First-principles data

- (-111) facet of monoclinic HfO2 bearing 2.3 terminal and 2.3 bridging hydroxyl (OH) groups per square nanometer, bis(cyclopentadienyl)ruthenium adsorbed, 1.31 nm² cell: r²SCAN+rVV10 (remark: the reference surface relaxed to a lower form) d_min(C_molecule–Hf_surface) 2.87 Å, Bader net charge of the adsorbate 0.03 e